Calculated properties

Compound & Space group & Case & Functional & Remark & Result \\
\hline
tetragonal beta-bismuth oxide & - & - & r2SCANh & - & ε_inf 5.36; frequency of the lowest Γ-point optical mode 31 1/cm; maximum zone-center phonon frequency with LO-TO splitting 669 1/cm \\
NaCd3 & Fm-3m & - & r2SCAN+rVV10, from the optical spectrum & - & Drude plasma frequency 7.65 eV \\
rhombohedral Ba3Sc4O9 & R-3 & - & r²SCAN & - & formation energy per atom -3.5 eV/atom \\
PrHfF7 & P21 & - & r2SCAN0 & 4f levels left out & computed band gap 10.4 eV \\
orthorhombic Mg2PN3 & Cmc21 & - & r²SCAN & - & largest principal value of the r2SCAN BTE lattice thermal conductivity tensor at 300 K 32.26 W m⁻¹ K⁻¹ \\
MgGe2O5 & Cmcm & - & Boltzmann equation in r2SCAN & - & coherence fraction κ_C/(κ_P + κ_C) at 300 K from r2SCAN BTE calculations 9.82 %; κ_L,max/κ_L,min at 300 K (r2SCAN, BTE) 1.15; smallest principal value of the lattice thermal conductivity tensor at 300 K calculated with the r²SCAN functional 6.23 W m⁻¹ K⁻¹; ⟨Γ/ω⟩ (phonon BTE, r2SCAN, 300 K) 3.95 %; average lattice thermal conductivity at 300 K from the Boltzmann transport equation with r2SCAN 6.80 W m⁻¹ K⁻¹ \\
tetragonal MgAl2Te4 & I-4 & temperature: 300, mass of: Al, mass: 127.6 & Boltzmann equation in r2SCAN, with Al's mass set to 127.6 & - & Tr(κ_ph)/3 at T = 300 K from the phonon Boltzmann equation at the r2SCAN level, with one atomic species assigned a different mass 4.42 W m⁻¹ K⁻¹; phonon thermal conductivity κ_ph in the highest-κ direction at 300 K, from the Boltzmann equation with r2SCAN and a modified mass for one element 5.57 W m⁻¹ K⁻¹; minimum over directions of the lattice thermal conductivity κ_l at 300 K from r2SCAN Boltzmann transport with mass substitution on one element 3.84 W m⁻¹ K⁻¹; lattice thermal conductivity anisotropy κ_max/κ_min at 300 K with one element's mass changed (BTE, r2SCAN) 1.45; orientationally averaged lattice thermal conductivity κ_l at 300 K with monoisotopic elements and mass substitution on one species (Peierls–Boltzmann equation, r2SCAN) 4.48 W m⁻¹ K⁻¹; average frequency-normalised phonon broadening at 300 K from Boltzmann transport in r2SCAN with a modified mass for one element 0.84 % \\
monoclinic lanthanum zirconate & C2/m & (021) facet & r²SCAN & - & ionisation energy 6.2 eV \\